DFT results

compound; symmetry; system; method; remark; result
MnSe; P63/mmc, #194; at the lattice parameters of NiSe; PBE; -; "density of states within about 0.2 eV of the Fermi level 1.162 states/eV per atom; mean Fermi velocity 2.430 10⁵ m/s; spin polarisation near the Fermi level -38.98 %; largest spin moment on one atom 2.622 μB"
Zn3Sb2; Pn-3m, #224; -; WC; doubtful; density of states within about 0.2 eV of the Fermi level 0.306 states/eV per atom
tetragonal WSi2; I4/mmm; -; PBE+SOC; -; density of states within about 0.2 eV of the Fermi level 0.085 states/eV per atom
Nb5Mo3; R32, #155; -; PBEsol; doubtful; density of states within about 0.2 eV of the Fermi level 1.134 states/eV per atom